* Ta2Co2GaSb (space group P-4m2): r²SCAN+rVV10 magnetic moment 0.00 Bohr magnetons per atom
* Sr2CrWO6 (space group I4/m), (112) surface: r2SCAN γ_surf 1.25 J m-2
* AlTaMoO6 (space group P21/c), (010) surface: r²SCAN+rVV10 ionization potential (IP) 6.31 eV
* orthorhombic Ba3O8 (space group Fmmm): r2SCAN calculated VBM–CBM gap 0.00 eV
* BaCrO3 (space group Pnma): r2SCAN (remark: the magnetic order is undecided) largest local moment 1.52 μB, saturation magnetic polarisation Js 0.29 T, energy by which FM order is favored over the best competing order 0.0 meV per magnetic atom
* monoclinic GaKSe2 (space group C2/c): r2SCAN magnetic moment 0.00 Bohr magnetons per atom
* orthorhombic Ge11O32Si5 (space group Cmmm): r2SCAN DOS effective mass of electrons mde 0.34 m0, hole DOS mass 1.38 m0, closest approach in energy of the next band to the lowest conduction band in the vicinity of the CBM 0.47 eV, lightest principal electron mass 0.32 m0, electron effective mass in the heaviest direction 0.37 m0, abs(Ec↑ − Ec↓) 0.00 eV
* orthorhombic Be4CaCu2La2 (space group Cmmm): r2SCAN D_calc 4.57 g/cm^3, E_hull (compound itself excluded from the hull) 254 meV per atom, atomisation energy per atom 3.54 eV/atom, D(EF) 0.70 per eV per atom